At the r2SCAN+U level, wurtzite cobalt(II) oxide shows a B/G ratio of 4.15, a longitudinal sound velocity of 6.05 km s⁻¹, a vt of 2.58 km s⁻¹, a mean sound speed of 2.92 km s⁻¹, a Debye temp. of 380 K and a lower limit of lattice thermal conductivity of 1.2 W/m·K. In the lab, CoO (rock salt, Fm-3m) shows a longitudinal speed of sound of 6.541 km/s (single crystal, 295 K, Hill average from single-crystal constants, ultrasonic pulse), a transverse speed of sound of 3.348 km/s (single crystal, 303 K, Hill average from single-crystal constants, ultrasonic pulse) and a Debye temperature of 524 K (single crystal, 300 K, from elastic constants, resonance).

According to r²SCAN, tetragonal Zr4Rh (I4/m, No. 87) (remark: metallic, and in good metals electrons carry most of the heat) has a B/G ratio of 2.64, a longitudinal sound velocity of 4.76 km s⁻¹, a vt of 2.39 km s⁻¹, a mean sound speed of 2.68 km s⁻¹, a Debye temp. of 290 K and a lower limit of lattice thermal conductivity of 0.70 W/m·K.

At the r²SCAN level, tetragonal MgAg14Sn (P4/mmm, No. 123) (remark: metallic, and in good metals electrons carry most of the heat) shows a B/G ratio of 3.48, a longitudinal sound velocity of 3.71 km s⁻¹, a vt of 1.69 km s⁻¹, a mean sound speed of 1.90 km s⁻¹, a Debye temp. of 217 K and a lower limit of lattice thermal conductivity of 0.58 W/m·K.

According to r²SCAN, tetragonal Mg2Rh4AlSn (P4/mmm, No. 123) (remark: metallic, and in good metals electrons carry most of the heat) has a B/G ratio of 1.76, a longitudinal sound velocity of 5.90 km s⁻¹, a vt of 3.35 km s⁻¹, a mean sound speed of 3.73 km s⁻¹, a Debye temp. of 454 K and a lower limit of lattice thermal conductivity of 1.2 W/m·K.

At the r²SCAN level, monoclinic Ca3Pd4Ga2 (C2/m, No. 12) (remark: metallic, and in good metals electrons carry most of the heat) shows a B/G ratio of 2.91, a longitudinal sound velocity of 4.14 km s⁻¹, a vt of 2.01 km s⁻¹, a mean sound speed of 2.26 km s⁻¹, a Debye temp. of 244 K and a lower limit of lattice thermal conductivity of 0.60 W/m·K.

At the r²SCAN level, Ca2TaN3 (Cmc21) shows a B/G ratio of 2.34, a longitudinal sound velocity of 5.38 km s⁻¹, a vt of 2.80 km s⁻¹, a mean sound speed of 3.14 km s⁻¹, a Debye temp. of 369 K and a lower limit of lattice thermal conductivity of 0.95 W/m·K.

According to r²SCAN, triclinic Ta3S5 (P1, No. 1) (remark: metallic, and in good metals electrons carry most of the heat) has a B/G ratio of 1.44, a longitudinal sound velocity of 4.84 km s⁻¹, a vt of 2.91 km s⁻¹, a mean sound speed of 3.22 km s⁻¹, a Debye temp. of 364 K and a lower limit of lattice thermal conductivity of 0.86 W/m·K.

According to r²SCAN, tetragonal NiIr2InB (P4/mmm, No. 123) (remark: metallic, and in good metals electrons carry most of the heat) has a B/G ratio of 2.83, a longitudinal sound velocity of 4.90 km s⁻¹, a vt of 2.40 km s⁻¹, a mean sound speed of 2.70 km s⁻¹, a Debye temp. of 338 K and a lower limit of lattice thermal conductivity of 0.96 W/m·K.

At the r²SCAN level, orthorhombic MgOs3B4 (Cmcm, No. 63) (remark: metallic, and in good metals electrons carry most of the heat) shows a B/G ratio of 1.75, a longitudinal sound velocity of 6.36 km s⁻¹, a vt of 3.62 km s⁻¹, a mean sound speed of 4.02 km s⁻¹, a Debye temp. of 547 K and a lower limit of lattice thermal conductivity of 1.6 W/m·K.

At the r²SCAN level, tetragonal Hf4ZrC4 (I4/m, No. 87) (remark: metallic, and in good metals electrons carry most of the heat) shows a B/G ratio of 1.32, a longitudinal sound velocity of 6.01 km s⁻¹, a vt of 3.69 km s⁻¹, a mean sound speed of 4.07 km s⁻¹, a Debye temp. of 503 K and a lower limit of lattice thermal conductivity of 1.3 W/m·K.

According to r²SCAN, monoclinic Hf2PtAu (P2_1/m, No. 11) (remark: metallic, and in good metals electrons carry most of the heat) has a B/G ratio of 3.29, a longitudinal sound velocity of 3.88 km s⁻¹, a vt of 1.80 km s⁻¹, a mean sound speed of 2.03 km s⁻¹, a Debye temp. of 225 K and a lower limit of lattice thermal conductivity of 0.58 W/m·K.

At the r²SCAN level, tetragonal CaLa2Sn2 (P4/mbm, No. 127) (remark: metallic, and in good metals electrons carry most of the heat) shows a B/G ratio of 1.38, a longitudinal sound velocity of 4.23 km s⁻¹, a vt of 2.57 km s⁻¹, a mean sound speed of 2.84 km s⁻¹, a Debye temp. of 264 K and a lower limit of lattice thermal conductivity of 0.51 W/m·K.

According to r²SCAN, hexagonal DyTa7O19 (P-6c2, No. 188) has a B/G ratio of 3.49, a longitudinal sound velocity of 5.68 km s⁻¹, a vt of 2.59 km s⁻¹, a mean sound speed of 2.92 km s⁻¹, a Debye temp. of 376 K and a lower limit of lattice thermal conductivity of 1.1 W/m·K.

According to r²SCAN, tetragonal Ti8Ru3Pd (P4/mmm, No. 123) (remark: metallic, and in good metals electrons carry most of the heat) has a B/G ratio of 2.04, a longitudinal sound velocity of 6.24 km s⁻¹, a vt of 3.40 km s⁻¹, a mean sound speed of 3.79 km s⁻¹, a Debye temp. of 455 K and a lower limit of lattice thermal conductivity of 1.2 W/m·K.

According to r²SCAN, tetragonal Zr2Pd2Cu2GaAl (P-4m2, No. 115) (remark: metallic, and in good metals electrons carry most of the heat) has a B/G ratio of 4.73, a longitudinal sound velocity of 4.87 km s⁻¹, a vt of 1.98 km s⁻¹, a mean sound speed of 2.24 km s⁻¹, a Debye temp. of 266 K and a lower limit of lattice thermal conductivity of 0.78 W/m·K.

According to r²SCAN, monoclinic ZrTeO5 (C2/c, No. 15) has a B/G ratio of 1.88, a longitudinal sound velocity of 7.90 km s⁻¹, a vt of 4.41 km s⁻¹, a mean sound speed of 4.90 km s⁻¹, a Debye temp. of 627 K and a lower limit of lattice thermal conductivity of 1.7 W/m·K.

According to r²SCAN, hexagonal ScCu3Ga2 (P6_3/mmc, No. 194) (remark: metallic, and in good metals electrons carry most of the heat) has a B/G ratio of 2.15, a longitudinal sound velocity of 5.16 km s⁻¹, a vt of 2.76 km s⁻¹, a mean sound speed of 3.09 km s⁻¹, a Debye temp. of 378 K and a lower limit of lattice thermal conductivity of 1.0 W/m·K.

At the r²SCAN level, tetragonal PdPt4InGe (P4/mmm, No. 123) (remark: metallic, and in good metals electrons carry most of the heat) shows a B/G ratio of 2.99, a longitudinal sound velocity of 4.31 km s⁻¹, a vt of 2.08 km s⁻¹, a mean sound speed of 2.33 km s⁻¹, a Debye temp. of 274 K and a lower limit of lattice thermal conductivity of 0.73 W/m·K.

At the r²SCAN level, YPd7As2 (I4/mmm) (remark: metallic, and in good metals electrons carry most of the heat) shows a B/G ratio of 3.69, a longitudinal sound velocity of 4.50 km s⁻¹, a vt of 2.01 km s⁻¹, a mean sound speed of 2.27 km s⁻¹, a Debye temp. of 263 K and a lower limit of lattice thermal conductivity of 0.72 W/m·K.

At the r²SCAN level, Mg4TiIn5 (P4/mmm) (remark: metallic, and in good metals electrons carry most of the heat) shows a B/G ratio of 2.48, a longitudinal sound velocity of 3.93 km s⁻¹, a vt of 2.01 km s⁻¹, a mean sound speed of 2.26 km s⁻¹, a Debye temp. of 240 K and a lower limit of lattice thermal conductivity of 0.57 W/m·K.

According to r²SCAN, monoclinic RhAu2Zn8 (C2/m, No. 12) (remark: metallic, and in good metals electrons carry most of the heat) has a B/G ratio of 4.82, a longitudinal sound velocity of 3.56 km s⁻¹, a vt of 1.44 km s⁻¹, a mean sound speed of 1.63 km s⁻¹, a Debye temp. of 195 K and a lower limit of lattice thermal conductivity of 0.58 W/m·K.

According to r2SCAN+rVV10, rhombohedral SrTiSb2 (R-3m, No. 166) (remark: metallic, and in good metals electrons carry most of the heat) has a B/G ratio of 1.89, a longitudinal sound velocity of 4.19 km s⁻¹, a vt of 2.33 km s⁻¹, a mean sound speed of 2.60 km s⁻¹, a Debye temp. of 255 K and a lower limit of lattice thermal conductivity of 0.53 W/m·K.

At the r²SCAN level, monoclinic CuP2S6 (C2/c, No. 15) shows a B/G ratio of 2.16, a longitudinal sound velocity of 4.20 km s⁻¹, a vt of 2.24 km s⁻¹, a mean sound speed of 2.51 km s⁻¹, a Debye temp. of 269 K and a lower limit of lattice thermal conductivity of 0.63 W/m·K.

At the r²SCAN level, triclinic K3NpMo2O10 (P-1, No. 2) shows a B/G ratio of 1.99, a longitudinal sound velocity of 3.49 km s⁻¹, a vt of 1.91 km s⁻¹, a mean sound speed of 2.13 km s⁻¹, a Debye temp. of 244 K and a lower limit of lattice thermal conductivity of 0.60 W/m·K.